| compound | symmetry | lab value | theory | remark | real part of the refractive index | refractive index anisotropy (Δn) |
|---|---|---|---|---|---|---|
| brucite H<sub>2</sub>MgO<sub>2</sub> | #164 | refractive index = 1.566 (brucite, single crystal, at 589 nm, mean of principal indices), size of the birefringence = 0.021 (brucite, optically positive) | RPBE | it relaxed far from the starting structure; of the electrons alone, at long wavelengths | 1.49 | 0.0362 |